First-principles data

Mg3Au3Zn2 (space group Immm)
functional: r2SCAN
400–700 nm absorption cross section per volume of a sphere in water in the small-particle limit: 11 μm²/μm³
700–1350 nm absorption cross section per volume of a sphere in water in the small-particle limit: 1.8 μm²/μm³

W-Pd-Pt compound WPd4Pt4 (space group I4/mmm)
functional: r2SCAN
principal EFG component V_zz at the W site: -7.37 ×10²¹ V/m²
EFG asymmetry (W): 0.00
principal EFG component V_zz at the Pd site: 4.80 ×10²¹ V/m²
EFG asymmetry (Pd): 0.38
magnitude of e²qQ/h at the Pd site: 76.6 MHz
Pd NQR frequency ν_NQR (highest line): 22.4 MHz

Cu2O5P (space group Pnnm)
functional: r2SCAN
effective electron mass in the a direction: 1.8 m0
electron effective mass along [001]: 9.1 m0
electron m* (∥ b): 43 m0

ErICl2 (space group C2/m)
functional: r²SCAN+rVV10
hole effective mass m_h* normal to the (001) plane: 3.2 m0
hole mass along the a-axis: 13 m0
effective hole mass parallel to b: 21 m0